DFT results

According to DFT (LDA), tetragonal CeRh2Ge2 in I4/mmm has a calculated band gap of 0.00 eV.
According to DFT (PBEsol), the (010) face of monoclinic SnGe2SeTe2 in Cm (8.4 Å thick film) (remark: doubtful: the k-mesh, or the interpolation on it, may be too coarse) has a calculated band gap of 0.29 eV.
According to HSE03, the (10-11) face of hexagonal SrAs2O6 in P63/mcm (3.9 Å thick film) has a calculated band gap of 5.15 eV.
According to HISS, the (110) face of tetragonal SnGeO4 in I41md (9.2 Å thick film) has a calculated band gap of 4.50 eV.
According to hybrid DFT (HSE06), the (311) face of cubic NbRh3 in Pm-3m (4.6 Å thick film) has a calculated band gap of 0.00 eV.
At the r²SCAN+SOC level, monoclinic TiNb2Si3Ge3 in C2 shows a calculated band gap of 0.00 eV.
According to hybrid DFT (HSE06), the (100) face of orthorhombic PdAu in Pmma (11.7 Å thick film) has a calculated band gap of 0.00 eV.
According to hybrid DFT (HSE06), the (11-20) face of rhombohedral Cs4HgP2 in R-3m (12.2 Å thick film) has a calculated band gap of 0.92 eV.
At the HSEsol level, the (100) surface of BaScSi in P4/nmm (4.8 Å film) shows a calculated band gap of 0.00 eV.
According to HISS, the (100) face of tetragonal PtNi2Cu5 in I4/mmm (7.2 Å thick film) has a calculated band gap of 0.00 eV.
According to DFT (r2SCAN), the (010) surface of CsRbAuP in Ama2 (7.6 Å film) has a calculated band gap of 0.00 eV.
According to WC, monoclinic CdMg3Zn2Te6 in Cm has a calculated band gap of 1.43 eV.
At the optPBE-vdW level, Mo4BSi in P4/mcc shows a calculated band gap of 0.00 eV.
According to PBEsol+DMFT, RuInPb in Imma has a calculated band gap of 0.00 eV.
At the DFT (r2SCAN) level, the (11-20) face of hexagonal BaNiO3 in P63mc (11.2 Å thick film) shows a calculated band gap of 1.10 eV.
According to HSE12s, the (001) face of tetragonal VAu8 in I4/mmm (6.0 Å thick film) (remark: not the ground state) has a calculated band gap of 0.00 eV.